Simulation summary

Calculations on Sr2RhIr3Sb4 in P-4m2, tetragonal with r²SCAN yield a magnetisation of 0.032 T and a spin polarisation at Fermi level of 12 %. Calculations on Y3Ni4Si4 in Immm, orthorhombic with r²SCAN yield an interband ε2 (3 eV) of 6.8 and an interband ε2 (5 eV) of 8.5. Calculations on Fe2NiCu in Pmmm, orthorhombic with r2SCAN + spin-orbit coupling yield a spin magnetisation of 1.63 T. Calculations on Tl2CaO2 in R-3m, rhombohedral with r2SCAN+rVV10 shifted to the HSE06 gap yield a calculated onset above band gap of 0.13 eV, an onset of direct absorption at 10 per μm of 2.93 eV, a direct absorption at 589 nm of 0.00 per μm and an efficiency of an ideal solar cell 0.5 μm thick by direct absorption of 13.1 %.